Computed values

With SevenNet-l3i5 (machine-learned potential), we obtain for the (010) surface of PtNiSi2 [Pmc21] (5.9 Å film) a surface energy γ of 1.8 J/m2. Calculations on the (11-20) surface of HfLiGa [P-6m2] (4.4 Å film) with PET-OMAD-S (machine-learned potential) yield a surface energy γ of 1.2 J/m2. With PBEsol, we obtain for the (010) surface plane of Ga3P2As [Imm2] (5.8 Å thick layer) a surface energy γ of 0.9 J/m2. Calculations on the (001) surface of TiCr2Si6 [C222] (19.0 Å film) with LDA (remark: doubtful: it includes the strain energy of another functional's geometry) yield a surface energy γ of 2.3 J/m2. With PET-OMAD-S (machine-learned potential), we obtain for the (001) surface plane of silver arsenide (AgAs2) [Pnnm] (6.8 Å thick layer) a surface energy γ of 0.6 J/m2. Calculations on the (11-20) surface plane of Hg [P6_3/mmc] (11.4 Å thick layer) with r2SCAN+D3(BJ)-ATM yield a surface energy γ of 0.3 J/m2. With PBEsol, we obtain for the (11-20) surface plane of 1T-PtTe2 (10.1 Å thick layer) (remark: doubtful: it includes the strain energy of another functional's geometry) a surface energy γ of 0.9 J/m2. Calculations on the (11-20) surface of LiIr [P-6m2] (5.3 Å film) with RPBE (remark: doubtful: it includes the strain energy of another functional's geometry) yield a surface energy γ of 1.7 J/m2.